{"formula": "adsorbate-free Ti(0001) surface", "case": "ordered monolayer of the phosphonic acid C10H6F17O3P (R-PO(OH)2 → RPO3H* + ½ H2, R = 1H,1H,2H,2H-perfluorodecyl), 2.69 molecules/nm², 1 per cell", "xc": "rev-vdW-DF2", "remark": "this kind of calculation missed its lab check; r2SCAN+rVV10's magnetism here may be an artefact; such tilts were far too large; a packing that reacted further is lower, so the layer may not last; without spin, though the layer may be magnetic", "tail-group tilt (from surface normal) [deg]": 50}
{"formula": "adsorbate-free Au(111) surface", "case": "ordered monolayer of the phosphonic acid C10H6F17O3P (R-PO(OH)2 → RPO3* + H2, R = 1H,1H,2H,2H-perfluorodecyl), 2.75 molecules/nm², 1 per cell", "xc": "rev-vdW-DF2", "remark": "this kind of calculation missed its lab check; such tilts were far too large; without the herringbone reconstruction", "tail-group tilt (from surface normal) [deg]": 48}
{"formula": "pristine (001) surface of β-Mo2N", "case": "ordered monolayer of the carboxylic acid C19H38O2 (R-COOH → RCOO* + ½ H2, R = octadecyl), 5.54 molecules/nm², 1 per cell", "xc": "rev-vdW-DF2", "remark": "this kind of calculation missed its lab check; r2SCAN+rVV10's magnetism here may be an artefact; such tilts were far too large", "tail-group tilt (from surface normal) [deg]": 22}
{"formula": "adsorbate-free Al(111) surface", "case": "ordered monolayer of the alcohol C4H10O (R-OH → RO* + ½ H2, R = butyl), 4.84 molecules/nm², 1 per cell", "xc": "rev-vdW-DF2", "remark": "this kind of calculation missed its lab check; such tilts were far too large", "tail-group tilt (from surface normal) [deg]": 34}
{"formula": "adsorbate-free Ru(10-10) surface", "case": "ordered monolayer of the amine C12H27N (R-NH2 → RNH2*, R = dodecyl), 4.36 molecules/nm², 1 per cell", "xc": "rev-vdW-DF2", "remark": "this kind of calculation missed its lab check; such tilts were far too large", "tail-group tilt (from surface normal) [deg]": 39}
{"formula": "clean wz-ZnO(10-10) surface", "case": "ordered monolayer of the carboxylic acid C8H8O2 (R-COOH → RCOO* + H*, R = benzyl, H* on a surface anion), 2.98 molecules/nm², 1 per cell", "xc": "rev-vdW-DF2", "remark": "this kind of calculation missed its lab check; such tilts were far too large", "tail-group tilt (from surface normal) [deg]": 62}
{"formula": "bare Cu(100)", "case": "ordered monolayer of the amine C10H6F17N (R-NH2 → RNH2*, R = 1H,1H,2H,2H-perfluorodecyl), 2.25 molecules per nm², 1 per cell", "xc": "rev-vdW-DF2", "remark": "this kind of calculation missed its lab check; such tilts were far too large", "tail-group tilt (from surface normal) [deg]": 59}
{"formula": "unfunctionalized GaN(10-10)", "case": "ordered monolayer of the carboxylic acid C11H5F17O2 (R-COOH → RCOO* + H*, R = 1H,1H,2H,2H-perfluorodecyl, H* on a surface anion), 3.04 molecules/nm², 1 per cell", "xc": "rev-vdW-DF2", "remark": "this kind of calculation missed its lab check; such tilts were far too large", "tail-group tilt (from surface normal) [deg]": 43}